Simulation summary

MACE-MPA-0 (machine-learned potential) gives Pd5Mg (P-62m, no. 189) a volume of 16 Å³/atom.
PBEsol predicts that Li2TlGaSe4 (Aem2, no. 39) has a volume of 25 Å³/atom.